We ran r²SCAN on Er2Pd2Pt4B (P4/mmm) and found that its shear modulus is 30 GPa and its Young's modulus is 86 GPa.